First-principles data

initially clean TiN(100) after adsorption of 11.2 Br atoms per nm², reaction 1/2 Br2(g) → Br(surface), 0.71 nm² cell by r2SCAN+rVV10 (remark: not checked against measurements; a rebuilt layer, which a real surface needn't reach) → mean reaction energy (from zero up to this coverage) -1.61 eV, mean reaction energy (from 8.4 per nm² up to this coverage) -0.74 eV
initially bare Cu(110), after adsorbing 11.2 F per nm², reaction HF(g) → F(surface) + 1/2 H2(g), 0.72 nm² cell by RPBE//r2SCAN+rVV10 (remark: r2SCAN+rVV10 missed its lab check; a rebuilt layer, which a real surface needn't reach) → mean reaction energy (from zero up to this coverage) 0.22 eV
hydroxyl-terminated cubic bixbyite Y2O3(111) carrying 3.1 bridging OH groups per nm², after 3.1 OH groups per nm² were each replaced by one Cl, reaction OH(surface) + 1/2 Cl2(g) → Cl(surface) + 1/2 O2(g) + 1/2 H2(g), 1.94 nm² cell by HSE06//r2SCAN+rVV10 (remark: not checked against measurements) → mean reaction energy (from zero up to this coverage) 0.91 eV
initially bare a-InGaZnO4 after replacement of 7.7 O/nm² with F (2 F per O replaced), reaction O(surface) + 2 HF(g) → 2 F(surface) + H2O(g), 1.16 nm² cell by (RPA+rSE)@PBEsol//r2SCAN+rVV10 (remark: not checked against measurements; a rebuilt layer, which a real surface needn't reach; one patch of a glass that a learned potential made) → mean reaction energy (from zero up to this coverage) -1.75 eV
initially clean wurtzite ZnO(10-10) surface after adsorption of 8.9 HCl molecules per nm², reaction HCl(g) → HCl(surface, split or whole), 1.34 nm² cell by HSE06//r2SCAN+rVV10 (remark: not checked against measurements; a rebuilt layer, which a real surface needn't reach) → mean reaction energy (from zero up to this coverage) -1.61 eV, mean reaction energy (from 6.0 per nm² up to this coverage) -1.29 eV
HCl-adsorbed anatase TiO2(101) (3.4 HCl/nm², initially bare), reaction HCl(g) → HCl(surface, split or whole), 1.16 nm² cell by r2SCAN+rVV10 (remark: not checked against measurements) → mean reaction energy (from zero up to this coverage) -1.23 eV, mean reaction energy (from 2.6 per nm² up to this coverage) -1.27 eV
initially bare amorphous HfO2, after adsorbing 10.0 HCl per nm², reaction HCl(g) → HCl(surface, split or whole), 1.20 nm² cell by RPBE//r2SCAN+rVV10 (remark: not checked against measurements; a rebuilt layer, which a real surface needn't reach; one patch of a glass that a learned potential made) → mean reaction energy (from zero up to this coverage) -0.49 eV, mean reaction energy (from 7.5 per nm² up to this coverage) 0.08 eV
Si(100)-(2×1) passivated with one H per dimer atom, in which 5.1 H/nm² have been swapped for F, reaction H(surface) + HF(g) → F(surface) + H2(g), 1.18 nm² cell by RPBE//r2SCAN+rVV10 (remark: r2SCAN+rVV10 missed its lab check on metals) → mean reaction energy (from zero up to this coverage) -0.82 eV, mean reaction energy (from 3.4 per nm² up to this coverage) -0.78 eV
Si0.5Ge0.5(100)-(2×1), with one Cl on each dimer atom, after adsorbing 6.5 O per nm², reaction H2O(g) → O(surface) + H2(g), 1.23 nm² cell by HSE06//r2SCAN+rVV10 (remark: r2SCAN+rVV10 missed its lab check on metals; a rebuilt layer, which a real surface needn't reach; one random arrangement of the alloy) → mean reaction energy (from zero up to this coverage) -1.05 eV
Cl-covered Ag(100) at a coverage of 3.0 Cl atoms/nm², starting from the clean surface, reaction 1/2 Cl2(g) → Cl(surface), 1.33 nm² cell by RPBE//r2SCAN+rVV10 (remark: r2SCAN+rVV10 missed its lab check) → mean reaction energy (from zero up to this coverage) -1.38 eV, mean reaction energy (from 0.8 per nm² up to this coverage) -1.38 eV
hydroxyl-terminated bixbyite In2O3(111) (3.4 bridging OH nm⁻²) with an additional 4.5 HF nm⁻² adsorbed, reaction HF(g) → HF(surface, split or whole), 1.78 nm² cell by rev-vdW-DF2//r2SCAN+rVV10 (remark: not checked against measurements; a rebuilt layer, which a real surface needn't reach) → mean reaction energy (from zero up to this coverage) -1.20 eV, mean reaction energy (from 3.4 per nm² up to this coverage) -0.98 eV
F-modified alpha-Al2O3(0001) carrying 15.3 bridging F per nm², after each of 2.2 O per nm² was replaced by 2 F, reaction O(surface) + 2 HF(g) → 2 F(surface) + H2O(g), 1.37 nm² cell by RPBE//r2SCAN+rVV10 (remark: not checked against measurements; a rebuilt layer, which a real surface needn't reach) → mean reaction energy (from zero up to this coverage) -0.63 eV, mean reaction energy (from 1.5 per nm² up to this coverage) -1.47 eV
initially clean AlN(10-10) after adsorption of 13.0 Cl atoms per nm², reaction 1/2 Cl2(g) → Cl(surface), 0.93 nm² cell by RPBE//r2SCAN+rVV10 (remark: not checked against measurements; a rebuilt layer, which a real surface needn't reach) → mean reaction energy (from zero up to this coverage) -0.90 eV, mean reaction energy (from 8.6 per nm² up to this coverage) -0.38 eV
S-covered Al(111) at a coverage of 14.5 S atoms/nm², starting from the clean surface, reaction 1/2 S2(g) → S(surface), 0.83 nm² cell by r2SCAN+rVV10 (remark: this method missed its lab check; a rebuilt layer, which a real surface needn't reach) → mean reaction energy (from zero up to this coverage) -2.64 eV, mean reaction energy (from 10.9 per nm² up to this coverage) -2.82 eV
rearranged form of bare C54-TiSi2(001), after adsorbing 5.1 Cl per nm², reaction 1/2 Cl2(g) → Cl(surface), 1.57 nm² cell by RPBE//r2SCAN+rVV10 (remark: not checked against measurements; a rebuilt layer, which a real surface needn't reach) → mean reaction energy (from zero up to this coverage) -2.31 eV, mean reaction energy (from 3.8 per nm² up to this coverage) -2.26 eV
fluorinated (110) surface of rutile SnO2, with initial terminal and bridging F coverages of 4.7 and 4.7 nm⁻², respectively, after substituting 2 F for each of 4.7 O per nm², reaction O(surface) + F2(g) → 2 F(surface) + 1/2 O2(g), 1.29 nm² cell by rev-vdW-DF2//r2SCAN+rVV10 (remark: not checked against measurements; a rebuilt layer, which a real surface needn't reach; sensitive to the slab's thickness) → mean reaction energy (from zero up to this coverage) -3.20 eV